Calculated properties

| Formula | Space group | System | Method | Remark | Result | lab value |
|---|---|---|---|---|---|---|
| Ca4ZnCdSi2 | P4/mmm | - | HSE03 | - | calculated band gap 0.00 eV | - |
| trigonal ordered HfS$_{1.5}$Se$_{0.5}$ | P3m1 | - | r2SCAN meta-GGA | - | calculated widest band gap in the vicinity of the Fermi level 0.954 eV; calculated highest occupied to lowest unoccupied eigenvalue gap 0.954 eV | - |
| Ag3Cu2 | P4/mmm | (110) surface, 8.0 Å film | HSE06 hybrid DFT | doubtful: it includes the strain energy of another functional's geometry | surface formation energy 0.97 J/m^2 | - |
| tetragonal HfNi$_{2}$Si$_{2}$ | P4/nmm | neutral Ni vacancy defect (Vac$_{\mathrm{Ni}}$) (5-fold site), 40-atom cell | HSE06 hybrid DFT | - | average DOS within approximately ±0.4 eV of the Fermi level 0.355 states/eV per atom | - |
| Y2Ni3Cu | P63/mmc | - | DFT-LDA | doubtful: it includes the strain energy of another functional's geometry | ΔH$_{f}$ -0.38 eV per atom | - |
| orthorhombic W$_{3}$Mo$_{2}$Ni(110) surface | Amm2 | 7.8 Å film | HISS | - | work function 4.30 eV | - |
| InAl5As5Sb | Cm | neutral Sb-on-As antisite (site 5 of 5), 36-atom cell, from the pure elements | PET-OMat-S (machine-learned potential) | - | E$_{f}$ 0.69 eV | - |
| orthorhombic TiSi(100) surface | Cmmm | 16.2 Å film | r2SCAN meta-GGA | - | mean nearest-neighbour distance 2.624 Å; geometric slab thickness excluding atomic radii 14.61 Å; separation of the closest pair of atoms 2.600 Å | - |
| orthorhombic Pr$_{2}$Ni$_{2}$O$_{3}$N | Fmmm | - | SevenNet-l3i5 (machine-learned potential) | doubtful: it relaxed to a cell whose proportions differ from the given one's by over 8% | maximum zone-centre phonon frequency ω$_{max}$ of the modelled cell 801.2 cm-1 | - |
| cubic Pd$_{3}$Sn$_{2}$S$_{2}$ | I2$_{1}$3 | S-site N (N$_{\mathrm{S}}$), 1 in 8 | r2SCAN meta-GGA | - | average DOS within approximately ±0.4 eV of the Fermi level 0.320 states/eV per atom | - |
| rhombohedral LaCo$_{12}$B$_{6}$ | R$\bar{3}$m | - | r2SCAN meta-GGA | - | average DOS within approximately ±0.4 eV of the Fermi level 0.677 states/eV per atom; electron spin polarization in an energy window around E$_{F}$ -33.22 %; maximum local spin moment 1.355 Bohr magnetons | ordered moment = 0.55 μB (for Co, 2 K, 18g site, conical structure, neutron diffraction) |
| triclinic CuV$_{2}$O$_{6}$(110) surface | P$\bar{1}$ | 6.4 Å film | DFT (PBEsol) | - | net magnetic moment μ 0.11 Bohr magnetons per atom | - |